compound; case; theory; remark; result
perovskite LaAlO3; (001) film at -1% biaxial strain, space group I4/mcm; DFT-LDA; not checked against measurements; "strain energy referenced to the fully relaxed, stress-free cell 8.2 meV per formula unit; mean in-plane stress (positive for tension) -3.2 GPa"
fluorinated (-111) surface of monoclinic HfO2 with 18.3 fluorine atoms per square nanometer; one impact of a neutral 5 eV F atom, incident along the normal, on a line that passes 1.14 Å from F 1.0 Å above the top and 1.30 Å from Hf 0.5 Å below the top, slab at 0 K; r2SCAN meta-GGA; "not checked against measurements; one trajectory, not a mean"; lasting energy change (of the relaxed slab holding the F and whatever left it, at rest, over the untouched slab and the free projectile) -1.00 eV
SiBr on Si-terminated tetragonal WSi2(112); -; r²SCAN+rVV10//rev-vdW-DF2; the same calculation in rev-vdW-DF2 missed its lab check; formation energy (gas-phase references: SiH4, HBr, H2) -1.24 eV
anatase TiO2 co-doped with 1 Ga and 1 P on Ti sites per 8 formula units; most favorable arrangement found, P1 symmetry, no external stress; r²SCAN+rVV10; not checked against measurements; computed E_gap 2.47 eV
wet chemical oxidation of the Ga-As bond in GaAs (cluster model GaCl2(H2O)-AsH2) by aqueous H2O2; 3 extra explicit H2O, [etchant] = 1 M, multistep oxidation pathway; ωB97M-V/C-PCM//B3LYP-D4; "this method missed its lab check; B3LYP-D4 and ωB97M-V disagree, so the saddle may be misplaced; probably too high, as this functional overestimates saddles with a long O-O bond; the metal has fewer neighbors than in many solids, so may react far more easily than its film; the metal may hold too few waters; ωB97M-V's barriers on metals are below measured ones"; "Gibbs free energy barrier at 25 °C (largest rise from the reactants or any preceding minimum) 101.0 kJ mol⁻¹; log10(k_Eyring/s⁻¹) per bond at 25 °C with 1 mol/L etchant -4.9"
substitutional N on the O site in amorphous Ga-Zn-O (Ga:Zn = 1:5); q = 0, d(N–Ga) = 1.87 Å, d(N–Zn) = 1.90, 1.96 Å; r2SCAN meta-GGA; a learned potential made the glass; AIM charge q(N) of that atom -1.15 e
gas-phase reaction Hf(CH2tBu)(NMe2)3 → Hf(NMe2)3 + CH2tBu; -; a collision-limit estimate on ωB97M-V//PBE0-D3(BJ); not checked against measurements; "log10 of an upper bound on the high-pressure rate constant in s⁻¹ at 200 °C -15.8; log10 of an upper bound on the high-pressure rate constant in s⁻¹ at 300 °C -9.5; log10 of an upper bound on the high-pressure rate constant in s⁻¹ at 400 °C -5.0"
trisilylamine adsorbed on hydroxylated bixbyite Y2O3(111), with 3.1 bridging OH per nm²; 0.52 intact molecules per nm²; rev-vdW-DF2//r²SCAN+rVV10; not checked against measurements; Ead (negative values indicate attraction to the surface) -1.46 eV